Computed values

At the r2SCAN level, Al2CS in I-42d, tetragonal shows a no of 2.475 and a refractive index for light polarized along the c axis of 2.411.

At the r²SCAN and r²SCAN+rVV10 level, AgMg2GaTe4 in I-42m shows a no of 2.616 and a refractive index for light polarized along the c axis of 2.563.

At the r2SCAN level, CuAu-ordered copper aluminum sulfide shows a no of 2.411 and a refractive index for light polarized along the c axis of 2.489. Measurements on CuAlS2 (chalcopyrite, I-42d) find a refractive index of 2.4.

According to r²SCAN and r²SCAN+rVV10, MgCd2ZnTe4 in I-4, tetragonal has a no of 2.610 and a refractive index for light polarized along the c axis of 2.595.

According to r2SCAN, Cd5OS4 in I-4m2, tetragonal has a no of 2.381 and a refractive index for light polarized along the c axis of 2.410.

According to r2SCAN, La3BiO4Se3 in Amm2, orthorhombic has a refractive index for light polarized along the a axis of 3.373, a refractive index nb (E ∥ b) of 2.504 and a refractive index for light polarized along the c axis of 2.384.

At the r2SCAN level, KH2PO3S in Cm, monoclinic shows a n for E ∥ (θ = 48° from z, φ = 0° from x) of 1.581, a refractive index nb (E ∥ b) of 1.608 and a n for E ∥ (θ = 42° from z, φ = 180° from x) of 1.670.

According to r2SCAN, lithium fluorosilicate in P321, trigonal has a no of 1.392 and a refractive index for light polarized along the c axis of 1.384.